DFT-LDA gives HgZnSeTe (R3m, No. 160) a formation energy from the elements of -0.34 eV per atom.

DFT (r2SCAN) predicts that ZrTa2SiC4 (P3m1, No. 156) has a formation energy from the elements of -0.14 eV per atom.

PET-OMat-S (machine-learned potential) gives Mg3HgS4 (Pmm2, No. 25) a formation energy from the elements of -1.09 eV per atom.

DFT (PBEsol) gives Cs2BaZn2S4 (C2/m, No. 12) a formation energy from the elements of -1.26 eV per atom.

hybrid DFT (HSE06) predicts that MgLa2Zn3Al4 (P-4m2) has a formation energy from the elements of -0.43 eV per atom.

DFT (r2SCAN) predicts that WVS2Se2 (P-6m2) (remark: doubtful: it includes the strain energy of another functional's geometry) has a formation energy from the elements of -0.82 eV per atom.

DFT-LDA predicts that MnAu9Cu2 (P4/mmm, No. 123) (remark: doubtful: it includes the strain energy of another functional's geometry) has a formation energy from the elements of 0.03 eV per atom.

SevenNet-l3i5 (machine-learned potential) gives Sr2Au2TiSe5 (C2/m, No. 12) a formation energy from the elements of -1.09 eV per atom.

DFT (r2SCAN) gives Ba2AlAgO4 (P4/mmm, No. 123) a formation energy from the elements of -2.53 eV per atom.

WC gives ZrCo2P2 (I4/mmm, No. 139) a formation energy from the elements of -1.03 eV per atom.

PET-OMat-S (machine-learned potential) gives Ti3Ni2Zn (P4/mmm) a formation energy from the elements of -0.30 eV per atom.

DFT (r2SCAN) gives SbB7P6As2 (P3m1, No. 156) a formation energy from the elements of -0.30 eV per atom.

DFT (r2SCAN) gives InGa2BN4 (R3m, No. 160) a formation energy from the elements of -0.27 eV per atom.

MACE-MPA-0 (machine-learned potential) gives Pb3MgHg2Te6 (Cmmm, No. 65) a formation energy from the elements of -0.33 eV per atom.

PET-OMat-S+D3(BJ) (machine-learned potential) predicts that HfSn2PtSe8 (P2/m) has a formation energy from the elements of -0.57 eV per atom.

PET-OMat-S (machine-learned potential) predicts that stannite CZGSe has a formation energy from the elements of -0.36 eV per atom.